First-principles data

According to r²SCAN+rVV10, monoclinic TlNb2PS10 (Pc) has a shear modulus μ of 14.7 GPa, an E-modulus of 37.0 GPa, a negative ratio of transverse to axial strain of 0.26, a calculated density of 3.86 g cm⁻³, a hydrostatic bulk modulus of 22.9 GPa and a universal anisotropy index A^U of 1.6.
According to r2SCAN meta-GGA, orthorhombic HoPt2Si (Pnma) has a shear modulus μ of 59.4 GPa, an E-modulus of 159 GPa, a negative ratio of transverse to axial strain of 0.34, a calculated density of 14.1 g cm⁻³, a hydrostatic bulk modulus of 158 GPa and a universal anisotropy index A^U of 0.59.